Computed values

HISS+SOC predicts that a neutral S vacancy (site 2 of 3) in TaSnS3Se in P3m1 (24-atom cell) (remark: doubtful) has a density of states within about 0.4 eV of the Fermi level of 0.237 states/eV per atom.
r2SCAN meta-GGA predicts that the (001) surface of Pd5AuAl6 in P2/m (19.5 Å film) has a density of states within about 0.2 eV of the Fermi level of 0.303 states/eV per atom.
PET-MAD-S 1.6 (machine-learned potential) predicts that the (100) surface of Mg4RhCu in I422 (6.3 Å film) has a surface energy of 1.36 J/m2.
HSE06 hybrid DFT predicts that ordered Ba0.5Ca0.5Y2O4 in F-43m, No. 216 has a shear modulus (Hill average) of 42.38 GPa, a Young's modulus (Hill average) of 113.2 GPa, an energy of mixing from BaY2O4 and CaY2O4 in the Fd-3m structure of 10.38 meV/atom, a Poisson's ratio (Hill average) of 0.336, a longitudinal speed of sound in a polycrystal of 6.039 km/s and a transverse speed of sound in a polycrystal of 3.000 km/s.
DFT (PBEsol) predicts that Fe-site Cd in AlFeBi2O6 in R-3, No. 148 (substituted fraction x = 1/4) (remark: not the ground state) has a net spin moment of the cell of 14 μB and a largest spin moment on one atom of 3.590 μB.
HSE06 hybrid DFT predicts that Sn2FeZr6 in P-62m, No. 189 has a formation energy of -0.30 eV/atom.
HSE06 hybrid DFT gives a two-dimensional structure of VPO5 an electron affinity of 5.46 eV.
r2SCAN meta-GGA gives a neutral Ti-on-Zr antisite defect (site 3 of 3) in MoTiZr3C5 in Cm, No. 8 (calculated in a cell of 30 atoms) (remark: doubtful: the cells may differ in a second way, such as a distortion that only some of them made, so their differences needn't come from the stated change) a density of states within about 0.4 eV of the Fermi level of 0.202 states/eV per atom.
HSE06 hybrid DFT gives the Cr2La2CSi2(100) surface in I4/mmm, No. 139 (4.0 Å thick layer) (remark: doubtful: it includes the strain energy of another functional's geometry) a surface energy of 0.88 J/m2.
MS0 gives W-site Hf in Al5W in P6_322, No. 182 (substituted fraction x = 1/6) a density of states within about 0.4 eV of the Fermi level of 0.230 states/eV per atom.
DFT (PBEsol) predicts that Ga3NP2 in I-4m2, No. 119 has a median energy of the optical transitions of 4.611 eV.
rev-vdW-DF2 gives the FeNi(101) surface in I4_1/amd, No. 141 (12.5 Å thick layer) a work function of 4.77 eV.
r2SCAN meta-GGA gives a (0001) film of MnPt2Ni9 (about 12 Å thick ({111} on the underlying cubic axes), with Fe for the outermost Ni) a work function of 5.01 eV.
r2SCAN meta-GGA predicts that a neutral vacant Ba site in Ga2IrBa in P6_3/mmc, No. 194 (calculated in a cell of 32 atoms) has a density of states within about 0.4 eV of the Fermi level of 0.573 states/eV per atom.
MS-B86bl gives the SnTa5(010) surface in Cmmm, No. 65 (13.7 Å thick layer) (remark: doubtful: it includes the strain energy of another functional's geometry) a surface energy of 3.06 J/m2.
DFT-LDA predicts that Zn substituting for Pt in PtAg3 in Pm-3m (1 in 8) has a density of states within about 0.4 eV of the Fermi level of 0.289 states/eV per atom.
DFT-LDA predicts that Te-site Br (next to 2 Mo and 1 Re) in ReVMo2Te8 in Pmm2, No. 25 (with 12.5% bromine) has a density of states within about 0.4 eV of the Fermi level of 0.532 states/eV per atom, a spin polarisation near the Fermi level of -5.01 % and a largest spin moment on one atom of 0.337 μB.
r2SCAN meta-GGA gives a neutral vacant Bi site in Bi3Mg4 in I-43d, No. 220 (calculated in a cell of 28 atoms) a mean outward shift of the defect site's first shell of neighbours of 0.241 Å and a largest shift of a host atom of 0.311 Å.
HSE06 hybrid DFT predicts that Nb2Zr4HfN7 in Cm, No. 8 has a density of states within about 0.4 eV of the Fermi level of 0.292 states/eV per atom.
HSE06 hybrid DFT gives the MnScGe(001) surface in I4/mmm, No. 139 (20.1 Å thick layer) (remark: doubtful: the cells may be in different spin or electronic states, so their differences needn't come from the stated change) a work function of 2.83 eV.
r2SCAN meta-GGA predicts that Sn substituting for Ge (site 1 of 2) in La8Ge5Bi in I-4 (1 in 10) has a substitution energy of 0.22 eV.
r2SCAN meta-GGA predicts that a neutral O self-interstitial in CrK3O8 in I-42m, No. 121 (calculated in a cell of 24 atoms) has a largest shift of a host atom of 0.287 Å.
r2SCAN meta-GGA predicts that a neutral Be vacancy (site 1 of 4) in Be4CdZn3Te8 in P3m1 (48-atom cell, from the pure elements) has a formation energy of 2.07 eV.
MS-B86bl predicts that the Pd4InSb3(010) surface in Imm2, No. 44 (16.8 Å thick layer) has a computed band gap of 0.00 eV.
r²SCAN+SOC gives P substituting for Te in Cu3NiTe4 in P-43m (1 in 16) (remark: doubtful: it includes the strain energy of another functional's geometry) a substitution energy of 0.36 eV.
r2SCAN meta-GGA gives a neutral vacant Sb site (next to 2 Y) in YBa3Sb3 in C2/c, No. 15 (calculated in a cell of 28 atoms) a largest shift of a host atom of 0.225 Å.
GW (G0W0@r²SCAN) predicts that a neutral vacant Sn site in SnSi2N4 in Cc, No. 9 (calculated in a cell of 28 atoms) has a computed gap between filled and empty levels of 1.316 eV.
r2SCAN meta-GGA predicts that the (11-20) surface of ScCo2ZnGe2 in P-3m1 (4.0 Å film) has a surface energy of 1.61 J/m2.
DFT (PBEsol) gives In substituting for Si in A15 Mo3Si in Pm-3n (12.5% In) a density of states within about 0.4 eV of the Fermi level of 0.491 states/eV per atom.
r²SCAN+D3(BJ) gives a two-dimensional structure of SnTaSSe3 in Pm, No. 6 (1 ML) a density of states within about 0.2 eV of the Fermi level of 0.394 states/eV per atom.
DFT (PBEsol) predicts that Au-site Zn in GaCr4AuS8 in F-43m, No. 216 (substituted fraction x = 1/4) (remark: not the ground state; doubtful) has a spin polarisation near the Fermi level of -9.32 %.
DFT (PBEsol) predicts that Ge-site In in Zn2Mg2SrGe2 in R-3m, No. 166 (substituted fraction x = 1/8) has a density of states within about 0.4 eV of the Fermi level of 0.259 states/eV per atom.